First-principles data

r²SCAN+rVV10 run on KCaP [No. 194] finished: formation energy per atom = -0.88 eV/atom
r²SCAN run on Ti2InN [No. 166] finished: formation energy per atom = -1.17 eV/atom
r²SCAN run on ordered Rb1.5K0.5PdO2 [No. 25] finished: formation energy per atom = -1.13 eV/atom
r²SCAN+rVV10 run on Zn(OH)Br [No. 4] finished: formation energy per atom = -1.18 eV/atom